Task: estimate the r²SCAN result for Zr at the Ru(0001)/Si-terminated 3C-SiC(111) coincidence interface (one solute atom per 0.76 nm², matched at 4:3 surface cells, rotated by 30°, SiC strained by 1.4% and 1.4%) (remark: this method missed its lab check; an idealized interface, with no sites tried inside the SiC; a lower, rearranged form on a fracture surface isn't counted; includes a transfer of charge that parted faces wouldn't have).
Answer: Rice-Wang ΔW_sep per solute, solute retained on the cleaved SiC surface (< 0 embrittling) 1.75 eV and areal change in work of separation caused by the solute (negative if embrittling), solute on the SiC fracture surface 0.37 J/m2